Simulation summary

- lonsdaleite (C), (0001) facet, H-terminated 10.4 Å slab: r2SCAN centre-to-centre vertical distance between the film's highest and lowest atoms other than hydrogen 8.817 Å, closest contact distance among atoms other than hydrogen 1.527 Å
- SiGe (11-20) surface (R-3m, #166), H-terminated 7.9 Å slab: PBEsol centre-to-centre vertical distance between the film's highest and lowest atoms other than hydrogen 5.957 Å, closest contact distance among atoms other than hydrogen 2.354 Å
- Ge (101) surface (I4/mmm, #139), H-terminated 10.3 Å slab: LDA centre-to-centre vertical distance between the film's highest and lowest atoms other than hydrogen 8.054 Å, closest contact distance among atoms other than hydrogen 2.415 Å
- diamond cubic Si (110) surface (Fd-3m, #227), H-terminated 13.6 Å slab: PBE centre-to-centre vertical distance between the film's highest and lowest atoms other than hydrogen 11.57 Å, closest contact distance among atoms other than hydrogen 2.356 Å
- SiSn (0001) surface (P63/mmc, #194), H-terminated 13.8 Å slab: PBEsol centre-to-centre vertical distance between the film's highest and lowest atoms other than hydrogen 10.91 Å, closest contact distance among atoms other than hydrogen 2.342 Å